SmDyNBrCl2 (C2/m)
functional: r2SCAN+rVV10
average net Bader charge per Sm atom: 2.00 e
average net Bader charge per Dy atom: 1.98 e
average net Bader charge per N atom: -1.77 e
average net Bader charge per Br atom: -0.72 e
average net Bader charge per Cl atom: -0.75 e

EuPdGa$_{3}$ (Cmcm)
functional: r²SCAN
net magnetization: 0.0 Bohr magnetons per atom

Tl$_{3}$Sm$_{2}$BiSe$_{6}$ (C2/m)
functional: r2SCAN+rVV10 shifted to the HSE06 gap
static refractive index n(0): 3.06
ε$_{inf}$: 9.36
index of refraction at 589 nm: 3.63
birefringence in the long-wavelength limit: 0.059
optical anisotropy Δn (589 nm): 0.148
direct optical absorption onset E$_{onset}$ at 1 μm⁻¹: 2.21 eV

K2AuAt (P21/m)
functional: HSE
theoretical band gap: 1.5 eV

Hf$_{2}$ZrPtAu$_{2}$Al$_{3}$ (Amm2)
functional: r²SCAN
real permittivity ε′ at 633 nm: 6.8
imaginary part of the dielectric function at 633 nm: 21

CaLa$_{2}$Pd (Cmcm)
functional: r²SCAN
saturation magnetic polarisation J$_{s}$: 0.071 T
spin polarization of the density of states at the Fermi level: -21 %

Ni$_{2}$Fe$_{3}$Sb(PO$_{4}$)$_{6}$ (R3)
functional: r2SCAN+U
energy above hull (E$_{hull}$): 22 meV atom⁻¹
ρ: 3.73 g/cm^3
formation energy with SOC: -2.114 eV per atom

NaCuUSe$_{3}$ (Cmcm)
functional: HSE
theoretical minimum direct band gap: 2.21 eV